Mg8Ir2Pt (Immm) by r2SCAN → small-sphere absorption in water over the 400–700 nm range 21 μm²/μm³, small-sphere absorption in water over the 700–1350 nm range 4.3 μm²/μm³
Ca2Rh2As (Fdd2) by r2SCAN → interband imaginary permittivity ε″ at 0.5 eV 33, interband imaginary permittivity ε″ at 0.75 eV 38, interband imaginary permittivity ε″ at 1 eV 32, interband imaginary permittivity ε″ at 1.25 eV 23, interband imaginary permittivity ε″ at 1.5 eV 18, interband imaginary permittivity ε″ at 2 eV 12